Computed values

| compound | space group | method | cell volume per atom [Å³ per atom] |
|---|---|---|---|
| SrMnGa3 | Pm-3m, cubic | SevenNet-l3i5 (machine-learned potential) | 22 |